Simulation summary

BaCaAsF (P4/nmm, no. 129) by r2SCAN+rVV10 → F 2p PDOS per atom integrated over occupied states 5.7, fluorine 2p band centre (filled states only, valence band top at zero) -4.99 eV
NdMg₂Ag (Fm-3m, no. 225) by r²SCAN → E_form -0.11 eV per atom
Ca2La3Ni2 (C2/m) by r²SCAN → intraband plasma frequency 2.15 eV, vF,rms 3.21 ×10⁵ m/s, ρλ 37.0 ×10⁻¹⁶ Ω m², minimum plasma energy ħω_p 1.66 eV, highest plasma frequency ωp in any direction 2.74 eV, resistivity × MFP along the best axis 25.1 ×10⁻¹⁶ Ω m²
CsIn₅S₈ (C2/m, no. 12) by r²SCAN → density of states effective mass for electrons 0.21 mₑ, electron effective density of states (Nc) at 300 K 2.4e+18 cm⁻³, energy offset of the second conduction band from the first 0.75 eV, effective mass of a hole (m*h) 1.4 mₑ, hole density-of-states effective mass 3.2 mₑ, valence band effective density of states Nv at 300 K 1.5e+20 cm⁻³
Sr₂Cu₄SnSb₃ (P-4m2, no. 115) by r²SCAN → color coordinate L* 68, a* -2, colour coordinate b* -8, C* value in CIELAB color space 9
HPTeO5 (P-1) by r²SCAN → Te 5p PDOS per atom integrated over occupied states 1.7, tellurium 5p band centre (filled states only, valence band top at zero) -7.26 eV, O 2p PDOS per atom integrated over occupied states 4.9, oxygen 2p band centre (filled states only, valence band top at zero) -4.54 eV
Rb₂PbSeS (P2₁/m, no. 11) by r2SCAN+rVV10 → splitting of the top two valence bands 0.40 eV
Mg2Pd9Sb (P4/mmm) by r²SCAN → G 42.4 GPa, E 116 GPa, Poisson ratio 0.37, crystallographic density Dx 10 g/cm3, inverse volume compressibility 149 GPa, universal elastic anisotropy index 2.1
Cs₂NaAuBr₆ (I4/mmm, no. 139) by r2SCAN+rVV10 → Cs 5p PDOS per atom integrated over occupied states 6.0, cesium 5p band centre (filled states only, valence band top at zero) -6.72 eV, Au 5d PDOS per atom integrated over occupied states 9.2, gold 5d band centre (filled states only, valence band top at zero) -4.01 eV, Br 4p PDOS per atom integrated over occupied states 5.5, bromine 4p band centre (filled states only, valence band top at zero) -1.43 eV
KFeRhS₃ (P2₁/m, no. 11) by r²SCAN → electric field gradient Vzz at K -1.57 ×10²¹ V/m², quadrupole asymmetry parameter for potassium 0.50, absolute value of eQV_zz/h at the potassium nucleus 2.28 MHz, highest NQR transition frequency for K 1.19 MHz, electric field gradient Vzz at Fe -6.38 ×10²¹ V/m², quadrupole asymmetry parameter for iron 0.35
ScHf₂In₃ (P4/mmm, no. 123) by r²SCAN → size of the spin moment per scandium atom with spin-orbit interaction included 0.44 μ_B
Ca₅Pd₂Bi (I4/mcm, no. 140) by r²SCAN → absolute value of eQV_zz/h at the bismuth nucleus 64.1 MHz, highest NQR transition frequency for Bi 10.7 MHz